{"formula": "WOF3", "sg": "#63", "case": "+2.4% isotropic strain within the (100) plane", "xc": "optB88-vdW", "DOS within ~0.2 eV of EF [states/eV per atom]": 0.885, "E(ε) − E(0) [meV/atom]": 18.25, "⟨σ∥⟩ (tension positive) [GPa]": 8.980}
{"formula": "MnFe2Ga3", "sg": "Cmmm", "xc": "r²SCAN", "DOS within ~0.2 eV of EF [states/eV per atom]": 0.472, "spin polarisation near the Fermi level [%]": -39.03, "highest spin moment of any atom [μB]": 3.091}
{"formula": "Ga6ScMg", "sg": "#123", "xc": "AM05", "DOS within ~0.2 eV of EF [states/eV per atom]": 0.460}
{"formula": "Cs2NbF4", "sg": "I4/mmm", "xc": "r²SCAN", "DOS within ~0.2 eV of EF [states/eV per atom]": 0.835}
{"formula": "Ga3CuBa", "sg": "#107", "case": "at the lattice parameters of BaCuSn3", "xc": "PBEsol+D3", "DOS within ~0.2 eV of EF [states/eV per atom]": 0.570}
{"formula": "Ta4NbW5", "sg": "P4/mmm", "xc": "WC", "DOS within ~0.2 eV of EF [states/eV per atom]": 0.679}
{"formula": "Ag5Au2", "sg": "#12", "xc": "AM05", "DOS within ~0.2 eV of EF [states/eV per atom]": 0.264}
{"formula": "PdPtRuV", "sg": "#47", "xc": "r²SCAN", "DOS within ~0.2 eV of EF [states/eV per atom]": 0.919, "avg. Fermi velocity vF [10⁵ m/s]": 3.165}
{"formula": "PdSb2", "sg": "Pnnm", "case": "+2.4% uniaxial strain along [010], other dimensions held", "xc": "WC", "DOS within ~0.2 eV of EF [states/eV per atom]": 0.414, "E(ε) − E(0) [meV/atom]": 7.762, "uniaxial stress (+ tensile, − compressive) [GPa]": 3.946}
{"formula": "CuCoLaCa", "sg": "#38", "xc": "vdW-DF3-opt1", "DOS within ~0.2 eV of EF [states/eV per atom]": 0.721}
{"formula": "Hf2SnSe4Te2", "sg": "P3m1", "xc": "optB88-vdW", "DOS within ~0.2 eV of EF [states/eV per atom]": 0.230}
{"formula": "B2 CuTi", "case": "at the lattice parameters of TiRu", "xc": "AM05+SOC", "DOS within ~0.2 eV of EF [states/eV per atom]": 1.075, "highest spin moment of any atom [μB]": 0.547, "max. abs. orbital moment on a single atom [μB]": 0.005}